Simulation summary

rVV10 predicts that a sheet of CdI2-type HfSe2 (layer count 4) has an ionization energy of 5.51 eV. DFT-r2SCAN gives the BaNCSCl (010) surface in #11 (6.9 Å thick) an ionization energy of 5.61 eV. HSE06@PBE predicts that the Cd3SeS2 (100) surface in #44 (10.4 Å thick) has an ionization energy of 6.46 eV. DFT-PBEsol gives the BSbO4 (100) surface in #82 (9.6 Å thick) an ionization energy of 6.60 eV. PBE+D3(BJ) gives a sheet of Pt4SnSe10 in #12 (layer count 2) an ionization energy of 4.96 eV. rSCAN predicts that the SnHfO4 (100) surface in #65 (6.7 Å thick) has an ionization energy of 8.06 eV. DFT-PBE gives the (100) surface of SnGeSi in Ima2 (4.1 Å film, hydrogen-capped) an ionization energy of 4.94 eV. PBEsol+D3 gives the (010) surface of La2S3 in Pnma (6.1 Å film) an ionization energy of 4.74 eV. Experiment gives C (graphene, P6/mmm) an ionisation energy of 4.6 eV (monolayer). rev-vdW-DF2 predicts that a sheet of C in #166 (layer count 5) has an ionization energy of 4.48 eV. HSE06@PBE gives a (001) film of Sr2PdO3 (about 13 Å thick) an ionization energy of 4.14 eV. DFT-PBE gives the (001) surface of Ti3O5 in Cmcm (5.0 Å film) an ionization energy of 4.59 eV. HSE06@PBE gives the ordered Hf0.5Zr0.5O2 (010) surface in #7 (15.1 Å thick) an ionization energy of 8.23 eV. DFT-PBE predicts that the (11-20) surface of hexagonal diamond Si in P63/mmc (7.7 Å film, hydrogen-capped) has an ionization energy of 4.93 eV. DFT (LDA) predicts that the NbTaLi2O6 (010) surface in #38 (10.0 Å thick) has an ionization energy of 7.75 eV. rVV10 predicts that a sheet of SnGeBi4S8 in C2/m (1 layer) has an ionization energy of 6.13 eV. HSE06@PBE gives the (11-20) surface of InGaN2 in P3m1 (10.1 Å film) an ionization energy of 6.09 eV.